Calculated properties

| compound | space group | case | method | result |
|---|---|---|---|---|
| cubic Sr2Si | Fm-3m | -0.8% biaxial strain in the (001) plane | GGA-PBEsol | energy relative to the unstrained cell 1.397 meV/atom; mean in-plane stress, positive in tension -0.615 GPa |
| TiO2-II | Pbcn | +2.4% uniaxial strain along [010], other dimensions held | mBEEF | energy relative to the unstrained cell 5.046 meV/atom; uniaxial stress, positive in tension 7.079 GPa |
| Au1 Pd4 Sn1 | C2/m, monoclinic | [001] axis strained uniaxially by +1.5% | SevenNet-0 (machine-learned potential) | energy relative to the unstrained cell 0.491 meV/atom; uniaxial stress, positive in tension 0.567 GPa |
| bismuthinite (Bi2S3) | Pnma | +1.2% shear strain between [010] and [100] | PET-OMat-S+D3(BJ) (machine-learned potential) | energy relative to the unstrained cell 0.291 meV/atom; shear stress 0.272 GPa |
| Al4 As2 P1 Sb1 | I-42m, tetragonal | [100] axis strained uniaxially by +1% | GFN1-xTB (tight binding) | energy relative to the unstrained cell 0.359 meV/atom; uniaxial stress, positive in tension 0.529 GPa |
| silver aluminium diselenide | P3m1, trigonal | [1-100] axis strained uniaxially by -1.5% | PBEsol+D3(BJ) | energy relative to the unstrained cell 1.303 meV/atom; uniaxial stress, positive in tension -1.362 GPa |
| As2 Ga5 P2 Sb1 | R3m, rhombohedral | biaxial ε∥ = +1%, (10-10) plane | r²SCAN | energy relative to the unstrained cell 2.242 meV/atom; mean in-plane stress, positive in tension 1.514 GPa |
| Cd1 In2 O6 Zn2 | R3m, rhombohedral | biaxial ε∥ = +1.5%, (11-20) plane | r2SCAN+D3(BJ)-ATM | energy relative to the unstrained cell 3.339 meV/atom; mean in-plane stress, positive in tension 2.694 GPa |